Computed values

## MgGa2VO6 (space group P1)
r2SCAN+U results
elastic constant (C24): 28.7 GPa
elastic constant (C25): -8.4 GPa
elastic constant (C26): 1.7 GPa
elastic constant (C34): 12.7 GPa
elastic constant (C35): -2.3 GPa
elastic constant (C36): 0.3 GPa